First-principles data

Pt₂PuSi₂ (P4/nmm), (100) slab, 8.4 Å film / DFT (PBEsol) (remark: not the ground state) / mean distance to the nearest neighbour: 2.521 Å / distance between the film's outermost nuclei: 6.557 Å / shortest distance between two atoms: 2.351 Å
Ag3Zn3Al2 (C2/m) / MACE-MPA-0 (machine-learned potential) / bulk modulus: 74 GPa
AuCo₂Si₄ (R3̄m), substitutional Ag impurity at the Au site, 1 in 4 / DFT (r2SCAN) / substitution energy: 0.53 eV
B₃NbSc (Cmcm), (001) slab, 10.9 Å film / DFT (r2SCAN) / density of states within about 0.2 eV of the Fermi level: 0.372 states/eV per atom
MgCuAs (P3m1), (11-20) surface, 4.1 Å film / PET-OMat-S (machine-learned potential) / surface energy: 0.69 J/m²
Rh2Cu5 (C2/c) / PET-OMat-S (machine-learned potential) / volume: 12.6 Å³ per atom
Al₃Cu (I4/mmm) / r2SCAN+SOC / density of states within about 0.4 eV of the Fermi level: 0.354 states/eV per atom
Sr2Mg2GaSn (Pmc21) / DFT (PBEsol) / volume: 27.7 Å³ per atom
Ba₂F₅ (Ibam) / hybrid DFT (HSE06) (remark: doubtful: the run may have ended in a false, metastable or unconverged electronic or spin state) / density of states within about 0.4 eV of the Fermi level: 0.477 states/eV per atom
IrLaSb (P31m) / optB88-vdW / density of states within about 0.4 eV of the Fermi level: 0.564 states/eV per atom
2H-Se₂W (P6₃/mmc) / r2SCAN0 / computed widest gap near the Fermi level: 2.178 eV / computed gap between filled and empty levels: 2.178 eV; vs measured: band gap 1.2 eV (indirect)
InAl4P2As3 (Cm), neutral As vacancy (site 3 of 3), 30-atom cell / DFT (r2SCAN) (remark: doubtful: the run may have ended in a false, metastable or unconverged electronic or spin state) / computed widest gap near the Fermi level: 1.085 eV
AuPd₃Sr₄Zn₄ (Pm) / DFT (r2SCAN) / volume: 22.6 Å³ per atom
Cd₃HgMg₂Te₆ (P3m1), substitutional Al impurity at the Hg site, 1 in 4 / DFT (r2SCAN) / lattice constant a: 4.629 Å / lattice constant c: 22.49 Å / mean distance from the doped site to its 4 nearest neighbours: 2.660 Å / change in volume per atom: -0.066 %
Mo₂Si₄TaTi (Pmm2), neutral Si vacancy defect (next to 4 Mo, 6 Si, 1 Ta and 1 Ti), 32-atom cell / DFT (r2SCAN) / mean outward shift of the defect site's first shell of neighbours: -0.089 Å / largest shift of a host atom: 0.483 Å
tetragonal zircon BiO₄V, substitutional Co impurity at the Bi site, 1 in 8 / hybrid DFT (HSE06) / computed widest gap near the Fermi level: 2.403 eV / computed gap between filled and empty levels: 2.403 eV / net spin moment of the cell: 4 μB / largest spin moment on one atom: 3.143 μB
Ni3InAl2, (110) film, about 8 Å thick (on the ordered crystal's own axes) / r2SCAN-L / work function: 4.58 eV
C₆Hf₂MoTa₅ (P1) / DFT (PBEsol) / density of states within about 0.4 eV of the Fermi level: 0.297 states/eV per atom
AlCNbZr (P3̄m1), substitutional Sn impurity at the Al site, 1 in 8 / DFT (PBEsol) / density of states within about 0.4 eV of the Fermi level: 0.373 states/eV per atom
Mo₂NiRh (P4/mmm) / DFT (PBEsol) / computed band gap: 0.00 eV
γ′-AlPt₃, substitutional Ge impurity at the Pt site, 1 in 24 / PET-MAD-S 1.6 (machine-learned potential) / substitution energy: 0.20 eV
RuPtNi2 (P4/mmm), (110) surface, 11.2 Å film / DFT (r2SCAN) / mean distance to the nearest neighbour: 2.512 Å / distance between the film's outermost nuclei: 9.457 Å / shortest distance between two atoms: 2.446 Å
Y4C2Te (P21/m), I substituting for Te, 1 in 4 / DFT (r2SCAN) / lattice constant a: 3.805 Å / lattice constant b: 12.87 Å / lattice constant c: 6.500 Å / mean distance from the doped site to its 8 nearest neighbours: 3.269 Å / change in volume per atom: 0.455 %
Nb2Pd9Sb (P4/mmm) / DFT (LDA) / density of states within about 0.4 eV of the Fermi level: 0.730 states/eV per atom
CaLa₂Se₄ (P2/m), substitutional Ag impurity at the Ca site, 1 in 4 / SevenNet-0 (machine-learned potential) / substitution energy: 4.05 eV
GeSnTe₂ (Fdd2), (100) slab, 19.4 Å film / SCAN / electron affinity: 4.31 eV
Ag₃Bi₃GaS₈ (R3̄m), neutral O interstitial, 30-atom cell, from the pure elements / hybrid DFT (HSE06) (remark: doubtful: it includes the strain energy of another functional's geometry) / formation energy: -0.48 eV
Hf₂S₈SnV (P2/m), free-standing 2D crystal, 1 layer / r2SCAN+D3(BJ) / formation energy: -1.23 eV per atom
Pd₅Se₂ (C2/c), (001) slab, 10.9 Å film / DFT (r2SCAN) / work function: 5.04 eV
AgCu₂InSe₄Ti (P4̄2m) / WC / electron effective mass: 0.73 electron masses
NiSO4 (Cmcm), neutral Ni-on-S antisite, 36-atom cell / r2SCAN+rVV10 (remark: not the ground state) / net spin moment of the cell: 14 μB / largest spin moment on one atom: 1.723 μB
AuNiPdSn₂ (P3m1), (112̄0) slab, 4.4 Å film / hybrid DFT (HSE06) / work function: 4.62 eV